First-principles data

## intermetallic Sc2TiZn3 (space group P4/mmm), (110) surface plane, thickness t = 13.7 Å
DFT-PBEsol results
vacuum work function: 3.98 eV

## Ba2BO3Br (space group P-3m1), germanium replacing boron, sublattice concentration 1/6
DFT-PBEsol results
calculated largest energy gap near the Fermi level: 1.884 eV
calculated energy gap between occupied and unoccupied states: 0.556 eV

## lanthanum nickel zinc oxide (La2NiZnO6) (space group R-3), (11-20) surface plane, thickness t = 11.0 Å
DFT-HSE06 results
electron affinity (EA): 5.31 eV

## gallium aluminum nitride (Ga2AlN3) (space group Pm), magnesium replacing aluminum (site 2 of 2), sublattice concentration 1/8
DFT-r2SCAN results
ΔE_sub: 3.31 eV

## TiPd2 (space group I4/mmm), W substituting for Pd, 1 in 18
DFT-PBEsol results
near-Fermi-level density of states (DOS, window half-width ≈ 0.4 eV): 0.737 states/eV per atom

## CaPt3Si (space group I4mm), (100) surface, 6.0 Å film
N12 results
calculated energy band gap: 0.00 eV

## ZrPd2Cu (space group Pmmn), (100) surface, 4.6 Å film
r2SCAN+SOC results
near-Fermi-level density of states (DOS, window half-width ≈ 0.2 eV): 0.466 states/eV per atom

## intermetallic AgCuAl6 (space group Fm-3m), neutral silver monovacancy, 32-atom simulation cell, with respect to the elemental phases
DFT-PBEsol results
formation energy E_f: 0.45 eV

## La2Ir4AsP3 (space group P-4m2), neutral Ir vacancy (site 3 of 3), 30-atom cell
DFT-PBEsol results
near-Fermi-level density of states (DOS, window half-width ≈ 0.4 eV): 0.479 states/eV per atom

## Zn3TeS2 (space group Cmc21)
DFT-r2SCAN results
effective mass of electrons: 0.16 m₀

## barium tin oxide (BaSnO3) (space group Imma), rubidium replacing barium, sublattice concentration 1/6
DFT-PBEsol results
unit-cell edge length a: 5.834 Å
cell parameter along the b axis: 8.253 Å
lattice parameter c: 5.834 Å
average nearest-neighbor distance at the 12-coordinate dopant site: 2.980 Å
volume change per atom: 0.247 %

## intermetallic Y3ScAg2 (space group P4/mmm), (101) surface plane, thickness t = 17.0 Å
DFT (LDA) results
remark: doubtful: it includes the strain energy of another functional's geometry
surface formation energy: 1.35 J m⁻²

## CsKIn2Pb2 (space group P4mm), Ca substituting for K, 1 in 4
DFT-r2SCAN results
remark: doubtful
near-Fermi-level density of states (DOS, window half-width ≈ 0.4 eV): 0.207 states/eV per atom

## Ga2SeS, atomically thin sheet
DFT-r2SCAN results
remark: doubtful: the result may have an error that comes from the set-up or the analysis
effective mass of electrons: 0.31 m₀

## lanthanum zinc silicide (LaZn3Si) (space group Fmm2)
WC results
near-Fermi-level density of states (DOS, window half-width ≈ 0.4 eV): 0.281 states/eV per atom

## cesium rubidium technetium oxide (CsRb2TcO4) (space group I-42m)
DFT-PBEsol results
remark: doubtful
directionally averaged hole effective mass (harmonic mean): 3.935 m₀